Crystal	Symmetry	Theory	Remark	Result
AlTaO4	Pbcn	DFT (r2SCAN)	-	root-mean-square displacement of Al along one axis at 0 K 0.042 Å; root-mean-square displacement of Ta along one axis at 0 K 0.026 Å; root-mean-square displacement of O along one axis at 0 K 0.050 Å
BeSnAsP	I212121	DFT (r2SCAN)	signs depend on the cell's orientation	ionic Pockels tensor component r63^ion 0.09 pm/V; ionic Pockels tensor component r52^ion -0.47 pm/V; ionic Pockels tensor component r41^ion -0.53 pm/V